Calculations on Ta4ZnGaC2 in P-6m2 with r2SCAN meta-GGA (remark: metallic, and in good metals electrons carry most of the heat) yield an electron thermal conductivity ke at 300 K (WF law) of 26 W/(m·K), a bulk/shear modulus ratio of 1.75, a longitudinal speed of sound of 5.24 km/s, a transverse elastic wave velocity vt of 2.98 km/s, an average sound velocity of 3.32 km/s, a θD of 407 K and a minimum lattice contribution to the thermal conductivity of 1.1 W/(m·K).